{"compound": "non-crystalline Al2O3 with 7.2 surface OH groups per square nanometer", "system": "reaction [C6H6N]* + Ru(tmm)(CO)3 → [C6H6N]Ru(tmm)(CO)2* + CO (Ru(tmm)(CO)3 = tricarbonyl(trimethylenemethane)ruthenium) at a full inhibitor layer of aniline (bound by aniline + OH* → C6H6N* + H2O; 4.5 per nm²), less one molecule per cell,, 1.11 nm² periodic slab, gas held at 10 Pa", "method": "transition-state theory on r2SCAN+rVV10", "remark": "not checked against measurements; an unconfirmed saddle; one patch of a glass that a learned potential made; the slab has a lower form; with estimated vibrations", "Arrhenius activation energy of the reaction from the adsorbed state (250 °C) [eV]": 1.71, "log10 of the prefactor of the reaction from the adsorbed state in s⁻¹ (250 °C)": 12.0, "log10 of the rate constant of the reaction from the adsorbed state in s⁻¹ (250 °C)": -4.5, "log10 of the reverse rate constant in s⁻¹ (250 °C)": 9.4, "log10 of the reaction probability per collision (250 °C)": -18.1}
{"compound": "a-Si3N4 surface bearing 4.3 NH2 groups and 4.3 NH groups per nm²", "system": "reaction N-H* + MoOF4 → N-MoOF3* + HF at a full inhibitor layer of acetic acid (bound by AcOH + NH2* → C2H3O2* + NH3; 4.3 per nm²), 1.16 nm² periodic slab, gas held at 10 Pa", "method": "transition-state theory on rev-vdW-DF2//r2SCAN+rVV10", "remark": "not checked against measurements; a structure isn't fully relaxed; from a constrained structure, not a true saddle; its edge-sharing tetrahedra may be unusually reactive; one patch of a glass that a learned potential made; the slab has a lower form; with estimated vibrations", "Arrhenius activation energy of the reaction from the adsorbed state (400 °C) [eV]": 1.35, "log10 of the rate constant of the reaction from the adsorbed state in s⁻¹ (400 °C)": 3.1, "log10 of the reverse rate constant in s⁻¹ (400 °C)": 7.2, "log10 of the reaction probability per collision (400 °C)": -5.5}
{"compound": "W (110), bare", "system": "reaction [C5H4N]* + Mo(CO)6 → [C5H4N]Mo(CO)5* + CO at a full inhibitor layer of pyridine (bound by pyridine → C5H4N* + ½ H2; 4.7 per nm²), 1.48 nm² periodic slab, gas held at 10 Pa", "method": "transition-state theory on r2SCAN+rVV10", "remark": "not checked against measurements; a higher saddle may lie on the way; with estimated vibrations", "Arrhenius activation energy of the reaction from the adsorbed state (250 °C) [eV]": 2.80, "log10 of the prefactor of the reaction from the adsorbed state in s⁻¹ (250 °C)": 10.0, "log10 of the rate constant of the reaction from the adsorbed state in s⁻¹ (250 °C)": -17.0, "log10 of the reverse rate constant in s⁻¹ (250 °C)": 4.0, "log10 of the reaction probability per collision (250 °C)": -30.3}
{"compound": "non-crystalline SiO2 with 4.1 surface OH groups per square nanometer", "system": "reaction O-H* + Hf(NMe2)4 → O-Hf(NMe2)3* + HNMe2 (Hf(NMe2)4 = tetrakis(dimethylamido)hafnium) at a full inhibitor layer of dichlorodimethylsilane (bound by SiMe2Cl2 + H* → SiC2H6Cl* + HCl; 2.8 per nm²), 1.45 nm² periodic slab, gas held at 10 Pa", "method": "transition-state theory on ωB97M-V//r2SCAN+rVV10", "remark": "not checked against measurements; from a constrained structure, not a true saddle; one patch of a glass that a learned potential made; the slab has a lower form; with estimated vibrations", "Arrhenius activation energy of the reaction from the adsorbed state (250 °C) [eV]": 0.07, "log10 of the rate constant of the reaction from the adsorbed state in s⁻¹ (250 °C)": 9.2, "log10 of the reverse rate constant in s⁻¹ (250 °C)": 3.4, "log10 of the reaction probability per collision (250 °C)": -3.6}
{"compound": "Cu (111), bare", "system": "reaction RuO4 → RuO3* + O* at a full inhibitor layer of ethanol (bound by EtOH → C2H5O* + ½ H2; 4.7 per nm²), 1.48 nm² periodic slab, gas held at 10 Pa", "method": "transition-state theory on r2SCAN+rVV10", "remark": "not checked against measurements; from a constrained structure, not a true saddle; the inhibitors move aside, over an unknown barrier; with estimated vibrations", "Arrhenius activation energy of the reaction from the adsorbed state (250 °C) [eV]": 0.24, "log10 of the prefactor of the reaction from the adsorbed state in s⁻¹ (250 °C)": 13.2, "log10 of the rate constant of the reaction from the adsorbed state in s⁻¹ (250 °C)": 10.8, "log10 of the reverse rate constant in s⁻¹ (250 °C)": 12.4, "log10 of the forward rate per site in s⁻¹, ignoring the reverse reaction (250 °C)": 4.3}
{"compound": "Mo (110), bare", "system": "reaction SiMe3(NMe2) → C5H14NSi* + H* (by C-H scission; SiMe3(NMe2) = (dimethylamino)trimethylsilane), 1.12 nm² periodic slab, gas held at 10 Pa", "method": "transition-state theory on optB88-vdW//r2SCAN+rVV10", "remark": "r2SCAN+rVV10 missed its lab check on sticking probabilities", "Arrhenius activation energy of the reaction from the adsorbed state (250 °C) [eV]": 0.36, "log10 of the rate constant of the reaction from the adsorbed state in s⁻¹ (250 °C)": 8.5, "log10 of the reverse rate constant in s⁻¹ (250 °C)": 1.1, "log10 of the reaction probability per collision (250 °C)": -0.1}
{"compound": "amorphous HfO2 with 6.7 OH per nm²", "system": "reaction OH* + triazole → C2H2N3* + H2O (triazole = 1,2,4-triazole), 1.19 nm² cell, gas at 10 Pa", "method": "transition-state theory on r2SCAN+rVV10", "remark": "this method missed its lab check on sticking probabilities; a lower path may exist; one patch of a glass that a learned potential made", "Arrhenius activation energy of the reaction from the adsorbed state (250 °C) [eV]": 0.57, "log10 of the prefactor of the reaction from the adsorbed state in s⁻¹ (250 °C)": 12.8, "log10 of the rate constant of the reaction from the adsorbed state in s⁻¹ (250 °C)": 7.3, "log10 of the reaction probability per collision (250 °C)": -0.1}
{"compound": "bare Ru(0001)", "system": "reaction Hf(NMe2)4 → C8H23HfN4* + H* (by C-H scission; Hf(NMe2)4 = tetrakis(dimethylamido)hafnium) at a full inhibitor layer of hexafluoroacetylacetone (enol) (bound by Hhfac → C5HO2F6* + ½ H2; 2.5 per nm²), 1.57 nm² cell, gas at 10 Pa", "method": "transition-state theory on r2SCAN+rVV10", "remark": "not checked against measurements; the inhibitors move aside, over an unknown barrier; with estimated vibrations", "Arrhenius activation energy of the reaction from the adsorbed state (250 °C) [eV]": 0.63, "log10 of the prefactor of the reaction from the adsorbed state in s⁻¹ (250 °C)": 8.6, "log10 of the rate constant of the reaction from the adsorbed state in s⁻¹ (250 °C)": 2.5, "log10 of the reaction probability per collision (250 °C)": -9.3}